With HSE06 on r2SCAN geometries, we obtain for an H atom (neighbours Zn at 1.66 Å (which has 3 O), In at 2.03 Å (5 O), In at 2.44 Å (5 O); nearest O at 2.71 and 2.76 Å) at an O vacancy holding two H (charge +2; as one H on metal and a hydroxyl; the missing O was bonded to 3 In and 1 Zn; nearest metals Zn at 1.8 Å, In at 2.2 Å, In at 2.3 Å, In at 2.8 Å and In at 3.0 Å) in amorphous In-Zn oxide (In:Zn = 1:1) (remark: such values missed their lab check, which had only other elements; a learned potential made the glass; the sign means little, as η is near 1) a NQCC C_Q for ²H of 0.042 MHz and a ηQ of 0.90.
Calculations on an Fe_2 cluster adsorbed on the α-cristobalite SiO2(101) surface at a coverage of 4.9 single silanols/nm² (unreacted adsorbed state) with PBEsol (remark: the same calculation in r2SCAN+rVV10 missed its lab check; may include a change of the surface itself; rests on an intact structure that is metastable against reacting with the surface) yield an energy of the non-flat (heaped or upright) geometry referenced to the flat-lying geometry of -0.21 eV.
Calculations on one Sn atom adsorbed on bare β-Mo2N-type tetragonal W2N(001) with transition-state theory on rev-vdW-DF2 (remark: the same calculation in r2SCAN+rVV10 missed its lab check on barriers; the surface is metastable, as it has a lower form) yield a site-to-site jump frequency per path along the easiest direction at 25 °C of 2.5e-08 s⁻¹, a site-to-site jump frequency per path along the easiest direction at 100 °C of 0.00027 s⁻¹, a site-to-site jump frequency per path along the easiest direction at 250 °C of 11 s⁻¹ and a site-to-site jump frequency per path along the easiest direction at 400 °C of 4000 s⁻¹.
With r2SCAN, we obtain for an O atom (bonded to 2 Ga and 1 Zn; 2.90 Å from the defect) at an O vacancy (charge +2; the missing O was bonded to 2 Ga and 1 Zn; nearest metals Zn at 2.5 Å, Ga at 2.9 Å, Ga at 2.9 Å, Zn at 2.9 Å and Ga at 3.1 Å) in amorphous Ga-Zn-O with Ga:Zn = 1:1 (remark: such values missed their lab check; a learned potential made the glass; includes a lasting rearrangement of the glass) a ¹⁷O quadrupolar coupling constant C_Q of 4.66 MHz and a ηQ of 0.58.
Calculations on SiClN(C(CH3)(NCH3))(CH3)* on CoSi2(110) (Co/Si termination) with RPBE//rev-vdW-DF2 (remark: the same calculation in rev-vdW-DF2 missed its lab check) yield a formation energy, gas references CH4, NH3, SiH4, HCl and H2 of 4.21 eV.
Calculations on the polar Pca2₁ phase of Hf0.5Zr0.5O2 with 6.25 cat.% Sr and compensating vacancies on 3.12% of O sites ((001) epitaxial film, biaxial strain of +2%, alloy modelled by one Hf15Zr15Sr2O62 SQS, spatially uniform switching by oxygen transit through the metal planes, via Pbcm) with r2SCAN (remark: the same calculation in r2SCAN+rVV10 missed its lab check; real films switch at far lower fields) yield an intrinsic Ec from the steepest slope of the path (forward) of 17.5 MV/cm and an Ec (intrinsic, max. path slope, backward) of 17.7 MV/cm.
With LAK with a full core hole on r2SCAN geometries, we obtain for the O atom (of those within 4 Å) whose 1s level changes most at an O vacancy (charge +2) in amorphous Ga-Zn-O with Ga:Zn = 5:1 (remark: such values missed their lab check; a learned potential made the glass; some sites include a lasting rearrangement of the glass) a centre of gravity of the oxygen K-edge absorption spectrum over 528–548 eV, with 1 eV broadening and calibration to the measured peak of ZnO, averaged across the 20 sites with 3 Ga as bonded neighbours of 538.61 eV, a normalized first moment of the O K-edge XAS (528 to 548 eV, 1 eV broadening, aligned to the measured ZnO peak), averaged across the 5 sites with bonds to 3 Ga and 1 Zn of 538.64 eV, an average defect-induced shift in the oxygen K-edge absorption onset over 35 sites, each referenced to the same atom without the defect of -0.03 eV, a change in onset energy of an atom's O K-edge absorption on introducing the defect, lowest of 35 sites of -1.44 eV, a shift in the O K-edge onset energy relative to the same atom in the defect-free structure, highest value among 35 sites of 1.07 eV and a 1σ dispersion of the change in onset position of the oxygen K absorption edge over 35 sites of 0.57 eV.
Calculations on C_La in hexagonal La2O3 (overall spin moment 1 μB when the defect charge is -2, 2 μB when it is -3, metastable arrangement when it is -2) with DD-r2SCAN (remark: one charge is never the lowest (negative U); the same atoms are lower as another defect; the host also self-traps holes; such values missed their lab check) yield a vertical emission energy for radiative hole capture at charge state -3 of 2.57 eV and a vertical photoionisation energy for hole release from charge state -2 of 5.17 eV.
Calculations on an O atom (neighbours Zn at 1.92 Å (which has 4 O), Ga at 2.06 Å (5 O), In at 2.11 Å (6 O), In at 2.12 Å (6 O)) in amorphous In-Ga-Zn oxide (In:Ga:Zn = 3:1:2) (defect-free, quenched sample 7, 1 eV broadening, energy scale calibrated to ZnO's measured peak) with LAK with a full core hole on r2SCAN geometries (remark: such values missed their lab check; a learned potential made the glass) yield an O K-edge absorption onset at a cross section of 0.25 Mb of 532.11 eV, an absorption-weighted mean photon energy ⟨E⟩ at the O K edge from 528 to 548 eV of 538.93 eV, a 1st peak energy in O K-XANES (of 3 peaks) of 533.7 eV, an O K-edge XAS peak position (peak 2 of 3) of 538.8 eV and an energy of the 3rd of 3 absorption maxima at the oxygen K edge of 546.0 eV.
With ωB97M-V/SMD//B3LYP-D4, we obtain for the acidic hydrolysis of GeF3-OSiH3 (model cluster for the oxide of SiGe) at its Ge–O bond using H3O⁺ in aqueous medium (plus 3 explicit H2O, etchant conc. 1 M, proceeding associatively) (remark: this method missed its lab check) a ΔE‡_elec(gas) contribution to ΔG‡ (25 °C) of 78.0 kJ mol⁻¹, an implicit solvation contribution to the free energy barrier at 25 °C of -27.0 kJ mol⁻¹, a ΔZPE‡ at 25 °C of -2.8 kJ mol⁻¹, a ΔH_therm contribution to ΔG‡(25 °C) of -1.6 kJ mol⁻¹ and a −TΔS‡ at 25 °C of 1.9 kJ mol⁻¹.
Calculations on a surface O atom (bonded to Ta, and to Zr of the adsorbate; 1.0 Å below the adsorbate-free surface's top heavy atom) beside the adsorbed product of the step O-Zr(C5H5)(NMe2)2* + H2O → O-Zr(C5H5)(NMe2)(OH)* + HNMe2 (earlier: ZrCp(NMe2)3 binds at O-H and loses NMe2 as HNMe2) on amorphous Ta2O5 surface with OH at an areal density of 4.7 nm⁻² (coverage 0.79 × 10¹⁴ cm⁻²) with r2SCAN+rVV10 (remark: one small patch, and a learned potential made the glass; the surface is metastable, as it has a lower form; the product may have lower forms) yield an O-Ta bond distance of 1.89 Å and an oxygen–zirconium bond distance to the adsorbate of 1.97 Å.
With RPBE, we obtain for Ru [P6_3/mmc, No. 194] (under (11-20)[0001] shear, all other stress components relaxed) (remark: not checked against measurements; in r2SCAN an instability sets in before the peak) a γ_eng at τ_peak of 17.5 %.
Calculations on Pd migration by the vacancy mechanism in TaSi2 [P6222] (on Ta's site, paired with a vacancy of Ta) with r2SCAN (remark: not checked against measurements) yield an Eb(solute–vacancy), with Eb > 0 for attraction of 0.19 eV.
With LAK on r2SCAN+rVV10 geometries, we obtain for Te-doped 2H-MoSe2 (P63/mmc) with 1% of Se sites substituted (3.2×10²⁰ cm⁻³) (bulk layered host at its undoped r2SCAN+rVV10 lattice constants, regularly spaced neutral dopants, without spin-orbit effects) (remark: not checked against measurements) a no. of free carriers per dopant (host conduction or valence band) of 0.00.
With r2SCAN on HSE06 geometries, we obtain for Ta_Hf-Zr_Hf in hafnium oxide HfO2 [Pca2_1, No. 29] (charge 0, spin 1/2, about C1 symmetry, nucleus: O with 3 Hf at 2.12 to 2.24 Å and 1 Ta at 2.13 Å, 2.13 Å from the atom with the most spin) (remark: the electron may be partly the host's own) a ¹⁷O quadrupolar coupling constant CQ of -1.87 MHz and a spin density integrated over the atom's Voronoi cell of 0.041 electrons.
With RPBE on rescaled rev-vdW-DF2 geometries, we obtain for Si/Ti-terminated TiSi(210) with one Si atom 5.0 Å below the surface replaced by Cu (unit-cell axes b < c < a) (remark: the same calculation in rev-vdW-DF2 missed its lab check on pure metals) a formation energy of substitutional Cu on the Si site (referenced to the elemental solids) of 1.28 eV.
Calculations on an O atom (bonded to 3 Ga; to 4 Ga without the defect; 2.99 Å from the defect) at an O vacancy holding one H (charge -1; as H on metal; the missing O was bonded to 1 In and 2 Ga; nearest metals Ga at 1.6 Å, Ga at 2.0 Å, In at 2.2 Å, Ga at 3.3 Å and Ga at 3.3 Å) in amorphous In-Ga-O with In:Ga = 1:5 with r2SCAN (remark: not checked against measurements; a learned potential made the glass; metals trap two of the electrons, and in HSE06 such forms are almost never as stable as charge +1; without the cell's charged background, about 0.2 eV higher per unit of positive charge; with the core hole its sign may differ) yield an O 1s XPS binding energy shift (initial-state approximation) referenced to the mean of all O sites in the defect-free film of 0.12 eV and an O 1s BE shift (initial state only, same atom, defective minus pristine) of -0.30 eV.
Calculations on the elementary step SiH4* → SiH3* + H* on CoSi(100) (Co/Si termination, CO precoverage 3.4 nm⁻²) (1.17 nm² surface supercell) with rev-vdW-DF2 yield a Si-H bond length in the transition state (breaking bond) of 2.50 Å, an imaginary frequency of the transition state (magnitude, rigid slab) of 389 1/cm, a q_Bader(ads) at the TS of -0.20 e and a zero-point vibrational energy correction to the forward reaction barrier of -0.08 eV.
With HSE06, we obtain for V_In-V_O in bixbyite In2O3 (on In bonded to 6 O at 2.19 Å on average, magnetization 1 μB per cell at charge +2 and 0 μB per cell at charge +1) (remark: one charge is never the lowest (negative U); a lower electronic state was found; the host also self-traps holes; from an extrapolated curve; such barriers missed their lab check, and real ones can be far lower) a hole capture barrier Eb (classical, CCD, initial charge state q = +1) of 0.01 eV.
With harmonic transition-state theory on r2SCAN+rVV10//rev-vdW-DF2, we obtain for CH3OH(ads) → CH3O(ads) + H(ads) on Mo(110) at a Cl precoverage of 5.3 nm⁻² (1.12 nm² surface supercell) (remark: the same calculation in rev-vdW-DF2 missed its lab check on clean surfaces' barriers; the layer rearranges into a higher form than its reference, and a lower one may exist; any barrier to entering the layer is left out) a log₁₀ of the reaction probability per gas-surface collision at 300 °C, without blocking by the layer of -0.4.
With LDA on r2SCAN+rVV10 geometries, we obtain for a freestanding (001)-oriented ZrO2 thin film 6 cation layers thick, cut from the ferroelectric orthorhombic Pca2_1 phase (Ps along c, 1 × (F⁻ adsorbed on the + face, F replacing O on the − face) per cell of area 27 Å²) (remark: not checked against measurements; rough, as the bare film leaves this phase) a total-energy change from the pristine slab per charge pair introduced at the surfaces, with HF as reactant and H2O as product (negative = exothermic) of -1.982 eV.
Calculations on SiH3 adsorbed on Ni/Si-terminated NiSi(111) precovered with 1.9 Me-amd per nm² (1.54 nm² cell, Me-amd: N,N'-dimethylacetamidinate) with RPBE//rev-vdW-DF2 (remark: the same calculation in rev-vdW-DF2 missed its lab check on clean surfaces; the layer rearranges into a higher form than its reference, and a lower one may exist; the search may have missed a lower arrangement of the layer) yield an energy of formation from SiH4(g) and H2(g) of -0.86 eV.
With r2SCAN, we obtain for a Zn atom (bonded to 4 O; 3.28 Å from the defect) at an O vacancy (charge +2; the missing O was bonded to 2 In, 1 Ga and 1 Zn; nearest metals Ga at 2.1 Å, In at 2.3 Å, Zn at 2.6 Å, In at 3.1 Å and Zn at 3.3 Å) in amorphous In-Ga-Zn oxide (In:Ga:Zn = 1:2:1) (remark: not checked against measurements; a learned potential made the glass; without the cell's charged background, about 0.2 eV higher per unit of positive charge; with the core hole its sign may differ) a Zn 1s XPS binding energy shift (initial-state approximation) referenced to the mean of all Zn sites in the defect-free film of 0.48 eV and a Zn 1s BE shift (initial state only, same atom, defective minus pristine) of 0.00 eV.
With TASK on r2SCAN+rVV10 geometries, we obtain for a shorted capacitor of tetragonal (P4mm) PbTiO3 (001) between RuO2-ended SrRuO3(001) electrodes (17 cation planes thick, ending in PbO, cubic perovskite SrRuO3 strained to fit the film, abrupt single-domain model, with Ca in place of all the outermost cations at its top interface, polarized away from the top interface) (remark: not checked against measurements; sensitive to spin; a band edge is near the Fermi level in r2SCAN+rVV10, so carriers may spill into the film) an internal electric field along the film normal (positive along the polarization) of -4.9 MV/cm.